Cl substituting for Mo at the metastable form of the coincidence interface of tetragonal MoSi2(110) with O-terminated α-quartz SiO2(0001) (solute coverage 1 atom per 1.59 nm², 9:7 coincidence cell, 19° rotation, SiO2 strained 4.4% and 4%) was studied in DFT-PBEsol (remark: the same calculation in r2SCAN missed its lab check; an idealized interface, with no sites tried inside the SiO2; the partner has distorted; the clean interface may be only metastable; a lower, rearranged form isn't counted; the conductor would break within itself first; the fracture surfaces are metastable; the bare oxygen-rich face may have a lower form), where its change in ideal work of separation per segregant atom, Rice-Wang thermodynamic model, segregant on the MoSi2 fracture surface (negative if embrittling) equals -1.16 eV.
a free-standing (111) film of 6 cation layers cut from monoclinic (P21/c) HfO2 (bare) was studied in one-shot HSE06 on r2SCAN+rVV10 orbitals and geometries (remark: not checked against measurements; the k-mesh can miss a band edge), where its electron affinity from the bulk CBM, averaged over both surfaces equals 2.37 eV.
Within DFT-r2SCAN, an In atom (bonded to 6 O; 3.33 Å from the defect) at interstitial H (charge +1; as a hydroxyl; nearest metals In at 2.4 Å, In at 2.4 Å, In at 2.8 Å, In at 2.9 Å and In at 3.3 Å) in amorphous In2O3 (remark: such values missed their lab check, which had only other elements; a learned potential made the glass) is found to have a ¹¹⁵In quadrupolar coupling constant C_Q of 183 MHz and a quadrupole asymmetry parameter η of 0.19.
Within r2SCAN-D4/SMD//B3LYP-D4, the aqueous reaction SiF(SiH3)3 + H2O2 → SiF(SiH3)2(OSiH3) + H2O (undissociated molecules at 1 mol/L in pure water, no explicit solvent) (remark: checked against only a few measurements) is found to have a reaction free energy at 25 °C of -504.8 kJ mol⁻¹.
Within rev-vdW-DF2 with HSE06 band edges, F on As's site in CuAu-ordered GaAlAs2 (P-4m2) (an ordered alloy, with the pure elements as reservoirs) (remark: not checked against measurements) is found to have a formation energy with the Fermi level at midgap of -1.86 eV and a most stable charge state with the Fermi level at midgap of 0.00 e.
Within RPBE//rev-vdW-DF2, the surface reaction AlBrI* → AlBr* + I* on the Al-terminated γ-TiAl(110) surface is found to have an activation barrier relative to the adsorbed reactant of 0.24 eV.
One impact of a neutral 15 eV Ar atom on clean (110) surface of molybdenum (incident along the normal, aimed at a point 0.1 Å from the middle of the widest gap between the top atoms, on a line that passes 1.56 Å from Mo at the top and 1.72 Å from Mo at the top, slab at 0 K, at the moment of the greatest force on the projectile) was studied in RPBE on r2SCAN geometries (remark: not checked against measurements; one trajectory, not a mean), where its potential energy change ΔE_pot from the resting slab and far-off projectile equals 11.12 eV.
A random distribution of Al on the Ta sublattice of tantalum carbide TaC (#225) (concentration 12% on the tantalum sublattice, 5.8 per 100 sites overall) was studied in LDA on PBEsol geometries, where its electronic density of states at the Fermi energy, N(E_F) equals 0.28 states/(eV atom).
splitting of HCO* into CO* and H* on the CoAl(110) facet was studied in non-spin-polarized r2SCAN+rVV10//rev-vdW-DF2 in VASP (remark: the same calculation in rev-vdW-DF2 missed its lab check; these minima needn't be the lowest), where its activation barrier of the forward step, referenced to the local minimum just before the saddle point equals 0.780 eV and its reverse barrier height measured from the first local minimum past the saddle point equals 1.631 eV.
Within harmonic transition-state theory on rev-vdW-DF2, CHNH2(a) → CNH2(a) + H(a) on the Si-terminated (111) face of NiSi2 (remark: this method missed its lab check on barriers) is found to have a log10 k_fwd (s⁻¹) at 200 °C of -1.5, a log10 k_fwd (s⁻¹) at 300 °C of 1.0, a log10 k_fwd (s⁻¹) at 400 °C of 2.7 and a log10 of the reverse rate constant in s⁻¹ at 300 °C, per site at unit coverages of 6.7.
the gas-phase electron-impact dissociative ionization e + TaOCl3 → TaCl3⁺ + O + 2e was studied in ωB97M-V//ωB97X-D3(BJ) (remark: not checked against measurements), where its thermodynamic threshold energy at 0 K equals 15.60 eV.
Within PBE0-D3(BJ)//ωB97X-D3(BJ), the ligand redistribution TiBr4(g) + SiH2I2(g) → TiBr3I(g) + SiH2BrI(g) (remark: not checked against measurements) is found to have an enthalpy change from reactants to products at 298 K of 1.5 kJ mol⁻¹.
the yttrium nickel phosphide YNi2P2 (#139) (r2SCAN-relaxed structure) was studied in r2SCAN + Boltzmann transport with a constant mean free path (remark: this method missed its lab check), where its normal Hall coefficient at 295 K (low field along a, negative for n-type conduction) equals 2.73 ×10⁻¹⁰ m³/C, its low-field ordinary Hall coeff. (295 K, B ∥ c, n-type negative) equals 3.35 ×10⁻¹⁰ m³/C and its 295 K ordinary Hall coeff. (low field, avg. over directions, − for electrons, + for holes) equals 2.94 ×10⁻¹⁰ m³/C.
Within LAK, the niobium nickel phosphide Nb5Ni4P4 (#87) (r2SCAN-relaxed structure) is found to have a ⟨v_F⟩ of 2.80 ×10⁵ m/s.
the reaction cyclo[C(CH(CH3)2)CH(O)CHC(CH3)CHCH]* → cymene* + O* on Ru(0001) (cymene: p-cymene) was studied in rev-vdW-DF2, where its transition-state C–O bond length for the bond being broken equals 1.73 Å, its rigid-slab imaginary frequency at the first-order saddle point, given as a positive number equals 397 cm-1, its net Bader charge on the adsorbate in the activated complex equals -0.95 e and its change in forward activation energy on including zero-point energy equals 0.01 eV.
A Na interstitial defect (Na_i) in Si (under the most favourable growth conditions for the dopant, Δμ_Na = -0.14 eV relative to the elemental phase) was studied in r2SCAN with HSE06 band edges (remark: a lower state may be missing; not checked against measurements), where its formation energy at the VBM for charge state +1 equals 1.09 eV and its formation energy with the Fermi level at midgap equals 1.66 eV.
Nb on Si's site in 4H-SiC (P63mc) (on the quasi-cubic site of Si, net spin 1 μB at charge 0 and 2 μB at charge -1) was studied in DD-r2SCAN (remark: such values missed their lab check), where its E(q = 0, R_eq of q = -1) − E(q = 0, R_eq of q = 0) equals 0.37 eV, its Huang–Rhys S of the final charge state 0 after a vertical transition at the geometry of charge state -1 equals 8.1, its effective vibrational energy ħΩ of the charge 0 state along the 0/-1 configuration coordinate equals 38 meV, its E(q = -1, R_eq of q = 0) − E(q = -1, R_eq of q = -1) equals 0.34 eV, its Huang–Rhys S of the final charge state -1 after a vertical transition at the geometry of charge state 0 equals 7.7 and its effective vibrational energy ħΩ of the charge -1 state along the 0/-1 configuration coordinate equals 36 meV.
An O atom (bonded to 4 Hf at 2.07 to 2.37 Å; 3.1 Å into the amorphous HfO2 from the electrode's outer plane) in a stack of amorphous HfO2 layer contacted on both sides by Pt(111) was studied in DFT-r2SCAN (remark: one small model of the interface; the stack has a lower, rebuilt form), where its O Bader charge (ground state) equals -1.37 e and its number of extra electrons on the core-ionised atom in bands within approximately 1 eV of the Fermi level equals 0.00.
Within DFT-HSE06, an O vacancy (V_O) in monoclinic ZrO2 (#14) (charge +1, spin 1/2, on the O site with 3 Zr at a mean 2.09 Å, about C1 symmetry, nucleus: O with 4 Zr at 2.10 to 2.28 Å, 4.98 Å from the atom with the most spin) is found to have a principal component of A(¹⁷O) with the smallest absolute value of -4.54 MHz, a principal component of A(¹⁷O) with the second-largest magnitude of -4.65 MHz, a ¹⁷O A-tensor eigenvalue of largest magnitude of -8.32 MHz and a core contribution to the ¹⁷O Fermi contact term of 0.74 MHz.
Within scalar-relativistic PBE0, the isolated neutral P–Cl diatomic system (b = 0 trajectory on the lowest electronic state found, as a function of relative translational energy) (remark: not checked against measurements) is found to have an apsis of the collision at 1 eV of 1.552 Å, an apsis of the collision at 3 eV of 1.492 Å, an apsis of the collision at 10 eV of 1.362 Å, an apsis of the collision at 30 eV of 1.181 Å, an apsis of the collision at 100 eV of 0.924 Å and an apsis of the collision at 300 eV of 0.651 Å.
Within HSE06 on r2SCAN geometries, an O atom (bonded to 1 In, 1 Ga and 1 Zn; to 1 In, 1 Ga and 2 Zn without the defect; 3.98 Å from the defect) at interstitial H (charge -1; as a hydroxyl; nearest metals Zn at 2.3 Å, Zn at 2.4 Å, Ga at 2.5 Å, Ga at 2.6 Å and In at 2.6 Å) in amorphous In-Ga-Zn oxide (In:Ga:Zn = 3:1:1) (remark: such values missed their lab check; a learned potential made the glass; it may ionize in a larger cell; metals trap two of the electrons, and in HSE06 such forms are almost never as stable as charge +1) is found to have a ¹⁷O quadrupole coupling C_Q (eQV_zz/h) of 3.84 MHz.
Within LC-ωPBE-D3(BJ)/SMD//B3LYP-D4, the aqueous reaction of water with the GeTe model cluster GeH2(OH)-TeGeH3 that breaks the Ge–Te bond (+3 explicit H2O, pure H2O, direct, no adduct) (remark: this method missed its lab check) is found to have a largest free energy barrier at 25 °C measured from the reactants or any preceding minimum of 66.4 kJ mol⁻¹ and a log10(k_Eyring/s⁻¹) per bond at 25 °C in pure water of 1.2.
the aqueous cleavage of the Si-O bond of Si(OSiH3)(OH)2-OSiH3 (a cluster model of SiO2) by acid hydrolysis with H3O⁺ (3 further explicit waters, etchant at 1 mol/L, an alternative to the lowest path found, associative path) was studied in DLPNO-CCSD(T)/CBS//B3LYP-D4 plus ωB97M-V/SMD solvation (remark: this method missed its lab check; probably too high, as the hydronium must stay beside the bond), where its largest free energy barrier at 25 °C measured from the reactants or any preceding minimum equals 95.6 kJ mol⁻¹.
Within a mean-field microkinetic model on rev-vdW-DF2 (worse than guessing on published processes), thermal ALD of Rh on Rh(111) from Rh(hfac)(CO)2, then H2O (doses: 10 Pa for 2 s then 100 Pa for 10 s, with 5 s purges, hfac: hexafluoroacetylacetonate) (remark: this model missed its lab check; the model has no sink for the precursor's carbon, so any that stays limits growth; self-limited growth, with solid C favoured) is found to have a net Rh deposition per ALD cycle at 200 °C of 0.28 atoms/nm².
Within rev-vdW-DF2 on r2SCAN+rVV10 geometries, one Fe atom on free-standing monolayer h-BN with a 21.8° tilt boundary of pentagons and heptagons, with N-N bonds (remark: not checked against measurements; a trap on the path costs more to leave; from below, a trap on the path costs more to leave) is found to have a permeation barrier through the sheet from the upper side, relative to the adsorption site where the atom lands of 0.86 eV and a permeation barrier through the sheet from the lower side, relative to the adsorption site where the atom lands of 0.94 eV.
Within r2SCAN+rVV10, the surface obtained by adsorbing 3.1 HF per nm² on the bare (111) face of bixbyite-structured Y2O3 (1.94 nm² surface cell) is found to have a mean net atomic charge (Bader) of added F with 2 Y neighbors of -0.85 e and a r(F-Y), average bond length for added F atoms bonded to 2 Y of 2.327 Å.
vacant O site near the junction of GeO2 with the (001) surface of Ge (0.6 Å into the amorphous GeO2 from interface 1, total charge +1, reaction: among the atoms of Ge-H-Ge, a step that breaks Ge-H and forms Ge-Ge and O-H) was studied in r2SCAN + harmonic transition-state theory (remark: one path at one site in one model; a more direct path may be much lower; may include a change elsewhere in the stack; more than one step, with one saddle converged; only H's modes are counted; no tunnelling; not checked against measurements), where its deuterium kinetic isotope effect (k_H/k_D) on the forward rate constant at 125 °C equals 2.1 and its deuterium kinetic isotope effect (k_H/k_D) on the forward rate constant at 400 °C equals 1.7.
the dissociation of adsorbed Al(CH3CH(CH2)CH3)3I into adsorbed Al(CH3CH(CH2)CH3)3 and I on Al-terminated Al3Ti(110) was studied in r2SCAN+rVV10//rev-vdW-DF2 (remark: this method puts whole depositions too far uphill), where its energy change of the surface reaction, each species adsorbed on its own equals -0.19 eV.
An O–O defect pair (O_i–O_i) in β-Ga2O3 (charge +2, on the O site with 3 Ga at 1.84 to 1.94 Å, atom: Ga with 4 O at 1.79 to 2.08 Å, 2.6 Å from the defect) was studied in HSE06 ΔSCF on r2SCAN geometries (remark: such values missed their lab check, which had only other elements), where its ΔE_B(Ga 2p) relative to the same site in the perfect lattice equals 1.42 eV and its Ga 2p BE shift referenced to the mean over Ga sites in the pristine host equals 1.46 eV.
the isolated neutral Si–Ag diatomic system (classical trajectories on the repulsive branch of the lowest potential curve found, at the stated c.m. energy) was studied in scalar-relativistic CCSD(T) (remark: not checked against measurements), where its diffusion cross section at 100 eV equals 3.66 Å².
Within r2SCAN-D4/SMD//B3LYP-D4 with no outer waters and a literature proton hydration energy, the aqueous equilibrium [NbO(OH)2(H2O)3]⁺ ⇌ [NbO(OH)3(H2O)2] + H⁺ (remark: the same calculation in ωB97M-V/SMD missed its lab check; the method's mean absolute error on like measurements is 4.0 log units) is found to have a pK_a at 25 °C of -0.4.
the Mg-In compound Mg5In2 (#72) (relaxed using the r2SCAN functional, c the shortest axis and b the longest) was studied in r2SCAN + SOC, where its ballistic conductance per unit area across the (111) plane equals 0.459 ×10¹⁵ S/m².